Calculated properties

monoclinic HfSn2GeO8 (No. 8), neutral native Hf interstitial (Hf_i), 36-atom cell, chemical potentials of the pure elements / HSE (remark: doubtful) / E_f -4.21 eV
Mg4IrPdIn2 (P-6m2), neutral Mg vacancy (next to 3 In, 1 Ir, 4 Mg and 3 Pd), 32-atom cell, from the pure elements / SG4 (remark: doubtful: it includes the strain energy of another functional's geometry) / E_f 0.96 eV
tetragonal MgZr4Cu (No. 123), neutral vacant Cu site (Va_Cu), 24-atom cell, chemical potentials of the pure elements / GGA-PBEsol / E_f 1.06 eV
orthorhombic Zn3Ga2Si3N8 (No. 35), neutral Zn antisite on the Ga site (Zn_Ga) (next to 2 N), 32-atom cell, chemical potentials of the pure elements / r2SCAN+D4 (remark: doubtful) / E_f 1.34 eV
hexagonal V5P3 (No. 193), neutral C at an interstitial site (C_i), 32-atom supercell, P-rich conditions / HSE (remark: doubtful: it includes the strain energy of another functional's geometry) / E_f -1.22 eV
tetragonal Ga7P2As5 (No. 119), neutral vacant P site (Va_P), 28-atom cell, chemical potentials of the pure elements / MACE-MPA-0 (machine-learned potential) / E_f 2.55 eV
trigonal Sc3Pt2Sn3 (No. 157), neutral vacant Sc site (Va_Sc), 24-atom cell, chemical potentials of the pure elements / HSE (remark: doubtful: it includes the strain energy of another functional's geometry) / E_f 2.67 eV
rhombohedral strontium hafnate (SrHfO3) (No. 148), neutral vacant O site (Va_O), 30-atom cell, chemical potentials of the pure elements / MACE-MPA-0+D3(BJ) (machine-learned potential) / E_f 7.14 eV
MgIn4Ga4 (I4/mmm), neutral H interstitial, 27-atom cell, from the pure elements / GGA-PBEsol (remark: doubtful) / E_f 0.99 eV
trigonal Rh2Te (No. 157), neutral vacant Te site (Va_Te) (site 1 of 2), 27-atom supercell, Rh-rich conditions / HSE (remark: doubtful: it includes the strain energy of another functional's geometry) / E_f 3.97 eV
trigonal WMoCu2Al8 (No. 149), neutral B at an interstitial site (B_i), 36-atom cell, chemical potentials of the pure elements / TM (remark: doubtful: it includes the strain energy of another functional's geometry) / E_f 0.42 eV
orthorhombic LiB6C (No. 38), neutral vacant B site (Va_B) (site 3 of 5), 64-atom cell, chemical potentials of the pure elements / PET-OMat-S+D3(BJ) (machine-learned potential) / E_f 4.51 eV